Calculated properties

Crystal, Space group, Case, Theory, Result
(11-20)-oriented MnFe3 surface, R-3m, 4.8 Å slab, PET-OMat-S (machine-learned potential), surface energy γ 2.63 J m-2
PbSiC2, P3m1, "Si-site Ga (site 2 of 3), on 1 of 9 sublattice sites", r²SCAN, substitution energy E_sub 0.85 eV